DFT results

alpha-Al2O3 (space group R-3c), Ag on Al's site, charge -1, spin 1/2, about C1 symmetry, nucleus: O with 3 Al at 1.79 to 1.91 Å and 1 Ag at 2.08 Å, 2.08 Å from the atom with the most spin by HSE06 => ¹⁷O A-tensor eigenvalue of smallest magnitude -9.43 MHz, intermediate-magnitude principal value of the ¹⁷O hyperfine tensor -9.62 MHz, largest-magnitude principal value of the ¹⁷O hyperfine tensor -43.7 MHz, core-polarization contribution to the ¹⁷O isotropic hyperfine coupling constant 8.87 MHz
alpha-GeSe (space group Pnma, No. 62), cerium-on-germanium substitution by r2SCAN+rVV10 => unpaired electron count at charge +1 1, μ_Ce in the PAW sphere at defect charge state q = +1 0.97 Bohr magnetons
In-Ga-Zn oxide (amorphous, 1:2:1 metal atomic ratio), O atom (bonded to 1 In, 1 Ga and 1 Zn; 2.78 Å from the defect) at an O vacancy (charge +2; the missing O was bonded to 2 Ga and 1 Zn; nearest metals Ga at 2.5 Å, Zn at 2.7 Å, Ga at 2.7 Å, Ga at 2.9 Å and Ga at 3.1 Å) by LAK on r2SCAN geometries (remark: such values missed their lab check; a learned potential made the glass) => ¹⁷O QCC (C_Q) 4.07 MHz
the reaction Al(iPr-amd)I* → Al(iPr-amd)* + I* on Al-terminated NiAl(100), iPr-amd: N,N'-diisopropylacetamidinate by r2SCAN+rVV10//rev-vdW-DF2 (remark: the same calculation in rev-vdW-DF2 missed its lab check; the barrier may be far too high, as the top wasn't joined to the reactant; no saddle, as the path falls straight to the products) => E_max(proposed path) − E(adsorbed reactant) 0.44 eV
a free-standing (210) film of 4 cation layers cut from brookite (Pbca) TiO2, indexed on a 9.2 × 5.4 × 5.1 Å cell, with 4 H2O taken up on each face per 73 Å² cell by r2SCAN+rVV10 (remark: not checked against measurements; sensitive to the arrangement of H) => average bond length of OH bonded to 2 cations on the surface with the lower vacuum level 2.07 Å, mean QTAIM charge of OH bonded to 2 cations at the surface with the lower vacuum energy level -0.64 e, average cation–H2O bond length for H2O coordinated to 1 cation on the lower-vacuum-level face 2.18 Å, average partial charge (Bader) on H2O attached to 1 cation on the face where the vacuum level is lower 0.04 e
gas-phase insertion SiH(N(CH3)2)3 + SiCl2 → CH3N(CH3)Si(N(CH3)2)(SiHCl2)N(CH3)CH3 by r2SCAN-D4//ωB97X-D3(BJ) (remark: the same calculation in ωB97M-V missed its lab check on activation energies) => activation enthalpy at 298 K relative to the separated reactants on the singlet surface 6.2 kJ mol⁻¹
monoclinic zirconia, gallium–carbon complex (Ga_Zr–C_O), charge +2, spin 1/2, on the O site with 3 Zr at a mean 2.09 Å, about C1 symmetry, nucleus: O with 1 C at 1.34 Å and 2 Zr at 2.18 to 2.22 Å, 1.34 Å from the atom with the most spin by HSE06 => a_iso(¹⁷O) -7.00 MHz, A_dip(¹⁷O) (A∥ = A_iso + 2A_dip) -14.2 MHz, eQV_zz/h at the ¹⁷O nucleus -6.96 MHz, EFG asymmetry (Vxx − Vyy)/Vzz 0.80, spin-up minus spin-down electron count in the atom's Voronoi cell 0.086 electrons, s-projected spin magnetization within the atom's PAW sphere 0.001 electrons
the reaction CH2C(C)C(C)CH2* → CH2C(C)CC* + CH2* on Al/Ru-terminated RuAl(110) by r2SCAN+rVV10//rev-vdW-DF2 (remark: the same calculation in rev-vdW-DF2 missed its lab check; the slab's lower magnetic state isn't used) => barrier height from the adsorbed reactant to the transition state 1.40 eV
Hf-O bond breaking in the cluster Hf(OH)3-OY(OH)2(H2O), modelling doped or mixed HfO2, by OH⁻ in aqueous solution, explicit solvation by 3 extra waters, 1 molar etchant, hydrolytic mechanism by r2SCAN-D4/SMD//B3LYP-D4 (remark: this method missed its lab check; the metal has fewer neighbors than in many solids, so may react far more easily than its film; the metal may hold too few waters; ωB97M-V's barriers on metals are below measured ones; forms with a further bridge, which can be much lower, were left out) => activation free energy at 25 °C (largest rise from the reactants or any earlier minimum) 56.5 kJ mol⁻¹, log10 of the per-bond transition state theory rate in s⁻¹ at 25 °C in 1 M etchant 2.9
β-Si3N4(10-10) with 4.5 NH2 and 4.5 NH per nm², etch step (*N)3Si(NH2) + HF(g) + NH3(g) → (*N)2SiF(NH2) + *NH + NH3(g) (HF breaking the Si-N back bond, with NH3 as the proton's relay), 1.32 nm² cell by r2SCAN+rVV10 => change in outward dipole moment per cell after the reaction step and removal of any gaseous product, relative to the surface before the step -0.12 e Å
wurtzite gallium nitride (space group P6_3mc), gallium-site osmium (Os_Ga), charge +3, spin 1, about C3v symmetry, nucleus: Ga with 4 N at 1.91 to 2.07 Å, 3.27 Å from the atom with the most spin, mean of 6 alike by PBEsol on HSE06 geometries => ⁶⁹Ga quadrupolar coupling constant CQ 40.6 MHz, spin-up minus spin-down electron count in the atom's Voronoi cell 0.016 electrons
In-Ga-Zn oxide (amorphous, 2:1:2 metal atomic ratio), O atom (bonded to 2 In and 1 Zn at 1.92 to 2.10 Å), pristine structure from quench run 5 by r2SCAN with semicore states (remark: such values missed their lab check; a learned potential made the glass) => ¹⁷O QCC (C_Q) 5.25 MHz
Cl interstitial in amorphous In-Ga-Zn-O (In:Ga:Zn = 1:1:2), mean across sites by HSE06 + transition-state theory with r2SCAN prefactors (remark: a learned potential made the glass; not checked against measurements; a lower hop is often missed; one hop doesn't show how mobile it is) => log10 of the Cl jump frequency per second via the lowest-barrier path, q = -1, at 100 °C -7.6, log10 of the Cl jump frequency per second via the lowest-barrier path, q = -1, at 250 °C -1.7, log10 of the Cl jump frequency per second via the lowest-barrier path, q = -1, at 400 °C 1.5
reaction Rh(acac)(cod)* → Rh(cod)* + acac* on Rh(211) precovered with 11.2 H per nm², 1.78 nm² cell, acac: acetylacetonate, cod: 1,5-cyclooctadiene by harmonic transition-state theory on rev-vdW-DF2 (remark: this method missed its lab check on clean surfaces' barriers; any barrier to entering the layer is left out; only an estimate, as no saddle converged; may be too fast, as any rise to the separated fragments isn't counted) => log10 of the reactive sticking coefficient at 300 °C, neglecting site blocking by the layer 0.0
Ga-site vacancy close to the Al2SiO5/GaN(0001) interface, 1.5 Å into the GaN from interface 2 (N-face (000-1) GaN against Al2SiO5), site bonded to 4 N by TASK (remark: one site in one model; the same calculation in HSE06 missed its lab check) => thermodynamic charge-state transition energy (-1/-2) from the valence band top of GaN 1.53 eV
c-C(CH3)CCCHCH(O)/Ir(100) by r2SCAN+rVV10//rev-vdW-DF2 (remark: the same calculation in rev-vdW-DF2 missed its lab check) => ΔE_form with CH4, H2O and H2 gases as the energy reference 6.40 eV
4H-silicon carbide, nitrogen–chlorine complex (N_i–Cl_C), 4H polytype, charge -1, spin 1/2, on the hexagonal site of C, about Cs symmetry, nucleus: Si with 3 C at 1.90 Å, 1 Cl at 1.94 Å and 3 Si at 2.51 Å, with the most spin by r2SCAN on HSE06 geometries => spin-up minus spin-down electron count in the atom's Voronoi cell 0.277 electrons
Ni2Al3 (space group P-3m1), interstitial Cl, most stable site, Cl taken from Cl2 gas by PBEsol on rescaled r2SCAN geometries (remark: not checked against measurements; the lowest interstitial has a host atom off its site, which may take a high barrier to reach; in the undisturbed crystal it would dissolve less, bind to vacancies much more strongly and perhaps move faster) => solution energy without ZPE correction 1.67 eV, zero-point-corrected dissolution energy (zero-point term from r²SCAN) 1.69 eV
dissociation of adsorbed HCOOH into adsorbed CHOH and O on CH3-precovered Ru(0001) (5.9 CH3 per nm²), slab area 1.02 × 10⁻¹⁴ cm² per cell by rev-vdW-DF2 => breaking O-C bond distance at the TS 1.87 Å, modulus of the imaginary harmonic frequency of the transition structure on a rigid slab 240 cm-1, Bader charge on the adsorbate in the transition state (net) -0.72 e, ZPVE correction to the forward barrier height -0.01 eV
θ-CuAl2 (211) twin boundary with Zn replacing Al, segregant areal density 1.36 nm^-2 by r2SCAN + Landauer transport (remark: this method missed its lab check on pure metals' clean boundaries; may include another fault beside the boundary; may not be converged) => excess specific resistance relative to the clean boundary 0.035 fΩ m², specific resistance 0.949 fΩ m², mean electron reflection probability 47.5 %, Landauer conductance per unit cross-sectional area 0.4999 ×10¹⁵ S/m²
oxidative addition (OA) saddle point of the gas-phase reaction Pt(CH3)2 + HF → PtH(CH3)2F, on the singlet potential energy surface by ωB97X-D3(BJ) => F-H distance (breaking bond) 1.44 Å, F–H Mayer BO (bond being broken) 0.24, incipient Pt–F bond distance 2.12 Å, Pt–F Mayer bond order (forming bond) 0.40, incipient Pt–H bond distance 1.56 Å, Pt–H Mayer bond order (forming bond) 0.74
single Cs atom on free-standing ML 1H-MoTe2 with one empty Te column, adsorption configuration, supercell of 61 atoms excluding the adatom by HSE06+rVV10 on r2SCAN+rVV10 geometries => E_HOMO − E_vac (atom side) -4.32 eV, lowest unoccupied eigenvalue aligned to the electrostatic vacuum potential on the atom's side -3.22 eV
glassy Al2SiO5, reaction Si-O + H2 → Si-H + H-O of one molecule with one Si-O bond, single reaction site chosen for low E_product, 1.61 Å bond, first shell of attacked Si: 4 O, of leaving O: 1 Si and 1 Al, θ(Si–O–Al) = 113° by PBE0-D3(BJ) on r2SCAN+rVV10 geometries (remark: a learned potential made the glass) => calculated Eg (Γ point, unreacted cell without the molecule) 6.62 eV, calculated supercell band gap at Γ with the unreacted molecule nearby 6.76 eV, calculated Γ-point band gap of the product supercell 6.80 eV
reactant complex of the gas-phase protolysis Hf(N(CH3)2)4 + H2O2 → Hf(N(CH3)2)3(OOH) + HN(CH3)2, total electron spin 0 by ωB97X-D3(BJ) => Hf-N bond length (bond that breaks during the reaction) 2.13 Å, Mayer bond index of the Hf-N bond that the reaction cleaves 0.80, H-O bond length (bond that breaks during the reaction) 1.02 Å, Mayer bond index of the H-O bond that the reaction cleaves 0.85, distance between the Hf and O atoms that become bonded in the reaction 2.51 Å, Hf-O Mayer bond order (bond formed by the reaction) 0.33
N-doped tetragonal (P42/nmc) HfO2 with N on 3.12% of anion sites and charge-compensating O vacancies on 1.56% of O sites, Hf32O61N2 supercell in its lowest-energy orientation, clamped to the -2% biaxially strained (001) plane of the polar phase by r2SCAN+rVV10 (remark: not checked against measurements; the tetragonal cell is distorted, and is tetragonal only on average) => calculated E_gap (counting any defect levels) 4.17 eV
non-crystalline In2O3, O atom (bonded to 4 In; 2.87 Å from the defect) at interstitial H (charge +1; as a hydroxyl; nearest metals In at 2.5 Å, In at 2.6 Å, In at 2.7 Å, In at 2.8 Å and In at 2.9 Å) by r2SCAN (remark: not checked against measurements; a learned potential made the glass; without the cell's charged background, about 0.2 eV higher per unit of positive charge; with the core hole its sign may differ) => initial-state O 1s core-level shift (CLS) from the mean O binding energy in the defect-free film -0.05 eV, O 1s binding energy shift without final-state effects, relative to the same atom in the absence of the defect 0.06 eV
amorphous indium-gallium oxide (1:5 In:Ga), O atom (bonded to 1 In and 2 Ga; 3.60 Å from the defect) at interstitial H (charge -1; as H on metal; nearest metals Ga at 1.7 Å, In at 1.8 Å, Ga at 2.3 Å, In at 2.8 Å and Ga at 3.6 Å) by r2SCAN (remark: such values missed their lab check; a learned potential made the glass; usually not the lowest form at this charge) => ¹⁷O QCC (C_Q) 4.67 MHz, electric-field-gradient (EFG) asymmetry η 0.78
Co on W's site beside an adatom of H in free-standing monolayer 2H-WSe2 by rev-vdW-DF2 (remark: a lower bound, as the guest's own compounds aren't counted; not checked against measurements) => energy to form the neutral defect at the W-rich limit, taking Co from its hcp phase and H from gaseous H2 2.91 eV, energy to form the neutral defect at the Se-rich limit, taking Co from its hcp phase and H from gaseous H2 1.43 eV
intermediate 2 of the aqueous Ga(OH)2(H2O)-PH2 + H3PO4 reaction (Ga-P bond breaking, cluster model of GaP), 2 further explicit waters, etchant at 1 mol/L, a path on which the metal first binds the new group; at this point: with the bond whole and a new group other than water on the metal by ωB97M-V/SMD//B3LYP-D4 => Ga(central)–P(leaving) Wiberg index 0.46, IAO partial charge of the central Ga 1.22 e, IAO-derived partial atomic charge on the P being displaced 0.23 e
monoclinic hafnium oxide, hydrogen–niobium complex (H_i–Nb_Hf), charge -1, C1 symmetry, local vibrational mode: the 3rd highest of 3 by HSE06 at r2SCAN's lattice => wave number within the harmonic approximation 969 cm-1
titanium carbide (space group Fm-3m), one I atom captured by the C monovacancy, I coordination: 6 Ti + 12 C, vacancy E_f included, I ref.: HI with H2 evolved, C ref.: pure element by RPBE on rescaled r2SCAN geometries (remark: not checked against measurements; the small cell strains the trapped impurity, raising its energy) => solution energy without ZPE correction 6.65 eV, zero-point-corrected dissolution energy (zero-point term from r²SCAN) 6.68 eV
single Ge adatom on a bare wurtzite ZnO (10-10) slab by rev-vdW-DF2 (remark: not checked against measurements; the adatom is metastable, as it's lower once it enters or rearranges the surface) => adatom binding energy relative to the free atom (negative = bound) -2.873 eV